First-principles data

crystal & space group & system & method & surface energy [J/m2] \\
\hline
Na₅Ge₂Se₅ & P1̄, no. 2 & (1 1 1) facet & r2SCAN+rVV10 & 0.35 \\
ordered In₀.₂Al₀.₈As & P2₁, no. 4 & (1 0 0) facet & r2SCAN+rVV10 & 0.93 \\
W2IrB6 & Cmcm & (110) surface & r2SCAN & 3.18 \\
Dy2MgTiO6 & R3m & (0001) surface & r2SCAN & 0.69 \\